First-principles data

- tetragonal Li₄BaS₃ in No. 121: DFT (r2SCAN) volume per atom 21.4 Å³/atom